## tetragonal silicon(IV) selenide (SiSe2) (I-42d), As(Se) center
r2SCAN+rVV10 with HSE06 band edges results
number of unpaired electrons (q = +1): 0.00
number of unpaired electrons (q = 0): 1
number of unpaired electrons (q = -1): 0.00

## germanium(IV) oxide (GeO2), Va(O)^{×} center, rutile, q=0
DFT (r2SCAN) results
remark: this method missed its lab check
E_form vs. ½ O2(g): 5.04 eV

## ZrHg3 (Pm-3m), (110) surface, ending in half a plane of Hg over ZrHg
DFT (r2SCAN) results
scalar surface stress ½ Tr f (positive if tensile): 0.9 N/m

## rhombohedral magnesium monosulfide (MgS) (R3m), S(i) center, under the most favorable growth conditions for the defect
r2SCAN with HSE06 band edges results
ΔE_f(q = +4) with the Fermi energy at the VBM: 1.06 eV
ΔE_f(q = +3) with the Fermi energy at the VBM: 0.60 eV
ΔE_f(q = +2) with the Fermi energy at the VBM: 0.12 eV
ΔE_f(q = +1) with the Fermi energy at the VBM: 0.58 eV
ΔE_f(q = 0) with the Fermi energy at the VBM: 1.46 eV
ΔE_f(q = -1) with the Fermi energy at the VBM: 5.16 eV

## ZnxPd1−xS (x = 0.867) (F-43m), statistically disordered mixed crystal
hybrid DFT (HSE06) results
calculated band gap: 0.84 eV

## GeSb2Se4 (R-3m), (0001) surface, ending in Se over Sb, from the bulk band edges
hybrid DFT (HSE06) results
ionization potential: 5.06 eV

## orthorhombic barium mercury selenide (BaHgSe2) (Pmc2_1), Va(Hg) center, Wyckoff site 2b, x = 0.5, y = 0.14, z = 0.51, growth conditions minimizing the defect formation energy
r2SCAN+rVV10 with HSE06 band edges results
ΔE_f(q = +4) with the Fermi energy at the VBM: 0.21 eV
ΔE_f(q = +2) with the Fermi energy at the VBM: 0.34 eV
ΔE_f(q = +1) with the Fermi energy at the VBM: 1.25 eV
ΔE_f(q = 0) with the Fermi energy at the VBM: 1.41 eV
ΔE_f(q = -1) with the Fermi energy at the VBM: 1.91 eV
ΔE_f(q = -2) with the Fermi energy at the VBM: 2.69 eV

## tetragonal Cd4TeSeS2 (I-42m), excess electron self-trapped as a small polaron
r2SCAN+rVV10 results
remark: no self-trapped carrier was found
energy gain of the trapped state over the delocalized state: 0.00 eV